DFT results

PtGeSe [Pca2₁] was studied in r2SCAN+rVV10, where its ΔEf equals -0.63 eV per atom.

Cd₃BeTe₄ [P4̄3m] was studied in r2SCAN+rVV10, where its ΔEf equals -0.48 eV per atom.

Within HSE, Ag₂ZnSnTeS₃ [P1] is found to have a ΔEf of -0.44 eV per atom.

Within r2SCAN+U, MgFeVMo₃O₁₄ [P2₁] is found to have a ΔEf of -2.09 eV per atom.

Ba4ZrNb9O18 [I4/mmm] was studied in r²SCAN, where its ΔEf equals -2.89 eV per atom.

Within r²SCAN, Rb₂NdP₅O₁₅ [Cc] is found to have a ΔEf of -2.61 eV per atom.

IrAsS [Pca2₁] was studied in r²SCAN, where its ΔEf equals -0.70 eV per atom.

Rb2Zn3SiP4 [C222] was studied in r2SCAN+rVV10, where its ΔEf equals -0.47 eV per atom.

Y₃As₂Se [Immm] was studied in r²SCAN, where its ΔEf equals -1.95 eV per atom.

Within r2SCAN+D4, Ta₄Nb₃ [R3̄m] is found to have a ΔEf of 0.00 eV per atom.

Ho₄HfIr₅ [P4/mmm] was studied in r²SCAN, where its ΔEf equals -0.98 eV per atom.

layered perovskite Sr2MoO4 [I4/mmm] was studied in r²SCAN, where its ΔEf equals -2.75 eV per atom.